With DFT-r2SCAN, we obtain for vanadium trifluoride oxide (VOF<sub>3</sub>) (P4<sub>1</sub>, #76) a ⟨q<sub>Bader</sub>⟩(V) of 2.42 e, a ⟨q<sub>Bader</sub>⟩(O) of -0.56 e and a ⟨q<sub>Bader</sub>⟩(F) of -0.62 e.
With r2SCAN+rVV10, we obtain for Ba<sub>3</sub>NbOP<sub>3</sub> (Pnma, #62) a ⟨q<sub>Bader</sub>⟩(Ba) of 1.42 e, a ⟨q<sub>Bader</sub>⟩(Nb) of 1.73 e, a ⟨q<sub>Bader</sub>⟩(P) of -1.57 e and a ⟨q<sub>Bader</sub>⟩(O) of -1.28 e.
Calculations on GeHf<sub>2</sub>Sb<sub>3</sub> (P-4m2, #115) with DFT-r2SCAN yield a ⟨q<sub>Bader</sub>⟩(Hf) of 1.50 e, a ⟨q<sub>Bader</sub>⟩(Ge) of -0.61 e and a ⟨q<sub>Bader</sub>⟩(Sb) of -0.80 e.
With DFT-r2SCAN, we obtain for Mn5Al2B2 (Cmce) a ⟨q<sub>Bader</sub>⟩(Mn) of 0.13 e, a ⟨q<sub>Bader</sub>⟩(Al) of 0.58 e and a ⟨q<sub>Bader</sub>⟩(B) of -0.91 e.
With r2SCAN+rVV10, we obtain for C<sub>8</sub>H<sub>8</sub>Br<sub>4</sub> (P2<sub>1</sub>/c, #14) a ⟨q<sub>Bader</sub>⟩(C) of -0.02 e, a ⟨q<sub>Bader</sub>⟩(H) of 0.04 e and a ⟨q<sub>Bader</sub>⟩(Br) of -0.04 e.
With DFT-r2SCAN, we obtain for hafnium indium carbide (Hf<sub>2</sub>InC) (R3m, #160) a ⟨q<sub>Bader</sub>⟩(Hf) of 1.58 e, a ⟨q<sub>Bader</sub>⟩(In) of -0.87 e and a ⟨q<sub>Bader</sub>⟩(C) of -2.30 e.
With DFT-r2SCAN, we obtain for KAlGeO4 (P63) a ⟨q<sub>Bader</sub>⟩(K) of 0.88 e, a ⟨q<sub>Bader</sub>⟩(Al) of 2.58 e, a ⟨q<sub>Bader</sub>⟩(Ge) of 2.52 e and a ⟨q<sub>Bader</sub>⟩(O) of -1.49 e.
With DFT-r2SCAN, we obtain for the Ca-Rh-Pd-Ga compound CaRhPd<sub>2</sub>Ga<sub>4</sub> (R-3m, #166) a ⟨q<sub>Bader</sub>⟩(Ca) of 1.40 e, a ⟨q<sub>Bader</sub>⟩(Rh) of -0.70 e, a ⟨q<sub>Bader</sub>⟩(Pd) of -0.78 e and a ⟨q<sub>Bader</sub>⟩(Ga) of 0.22 e.
With r2SCAN+rVV10, we obtain for the nickel iron telluride Ni<sub>2</sub>FeTe<sub>6</sub> (C2/m, #12) a ⟨q<sub>Bader</sub>⟩(Ni) of 0.07 e, a ⟨q<sub>Bader</sub>⟩(Fe) of 0.38 e and a ⟨q<sub>Bader</sub>⟩(Te) of -0.09 e.
With DFT-r2SCAN, we obtain for BaSr2RhO6 (P21/c) a ⟨q<sub>Bader</sub>⟩(Ba) of 1.55 e, a ⟨q<sub>Bader</sub>⟩(Sr) of 1.62 e, a ⟨q<sub>Bader</sub>⟩(Rh) of 2.02 e and a ⟨q<sub>Bader</sub>⟩(O) of -1.14 e.
With r2SCAN+rVV10, we obtain for the Ba-Pd-Pt compound Ba<sub>8</sub>PdPt<sub>3</sub> (R-3m, #166) a ⟨q<sub>Bader</sub>⟩(Ba) of 0.86 e, a ⟨q<sub>Bader</sub>⟩(Pd) of -1.60 e and a ⟨q<sub>Bader</sub>⟩(Pt) of -1.77 e.
With r2SCAN+rVV10, we obtain for C4H6AgN3 (No. 33) a ⟨q<sub>Bader</sub>⟩(Ag) of 0.57 e, a ⟨q<sub>Bader</sub>⟩(C) of 0.53 e, a ⟨q<sub>Bader</sub>⟩(N) of -0.97 e and a ⟨q<sub>Bader</sub>⟩(H) of 0.04 e.
Calculations on the Ba-Pd-Sn compound Ba<sub>2</sub>Pd<sub>2</sub>Sn (Immm, #71) with DFT-r2SCAN yield a ⟨q<sub>Bader</sub>⟩(Ba) of 1.18 e, a ⟨q<sub>Bader</sub>⟩(Pd) of -0.89 e and a ⟨q<sub>Bader</sub>⟩(Sn) of -0.57 e.
Calculations on the scandium iridium oxide Sc<sub>2</sub>Ir<sub>2</sub>O<sub>7</sub> (Fd-3m, #227) with DFT-r2SCAN yield a ⟨q<sub>Bader</sub>⟩(Sc) of 2.14 e, a ⟨q<sub>Bader</sub>⟩(Ir) of 1.82 e and a ⟨q<sub>Bader</sub>⟩(O) of -1.13 e.
Calculations on the lanthanum tungsten oxide LaW<sub>9</sub>O<sub>28</sub> (P6mm, #183) with r2SCAN+U yield a ⟨q<sub>Bader</sub>⟩(La) of 2.18 e, a ⟨q<sub>Bader</sub>⟩(W) of 3.17 e and a ⟨q<sub>Bader</sub>⟩(O) of -1.10 e.
With r2SCAN+rVV10, we obtain for F<sub>3</sub>O<sub>4</sub>SV (Pbcn, #60) a ⟨q<sub>Bader</sub>⟩(V) of 2.51 e, a ⟨q<sub>Bader</sub>⟩(S) of 3.98 e, a ⟨q<sub>Bader</sub>⟩(O) of -1.22 e and a ⟨q<sub>Bader</sub>⟩(F) of -0.54 e.